Computed values

* ordered Mg0.4Cd0.2Zn0.4Se [No. 44]: HSE06 calculated Eg (direct) 2.39 eV, calculated band gap in the presence of spin-orbit coupling 2.31 eV, D_calc 4.46 g/cm³, decomposition energy (negative if stable) 12 meV per atom